DFT results

Ga-on-Si defect in atomic layer 4 (site 1, next to 4 Si atoms) of the Si/amorphous Ti$_{0.50}$Si$_{0.50}$ junction, sample 11 by DFT (r2SCAN) => volume added by the dopant 0.797 Å³, energy left once the dopant is taken out 0.00030 eV, volume change left once the dopant is taken out, in size 0.14 Å³
Sb_Si at the a-Ti$_{0.50}$Si$_{0.50}$/Si contact (sample 26, plane 2, site 2, neighbours: 1 Ti, 4 Si) by DFT (r2SCAN) => volume added by the dopant 10.5 Å³, energy left once the dopant is taken out 0.00018 eV, volume change left once the dopant is taken out, in size 0.20 Å³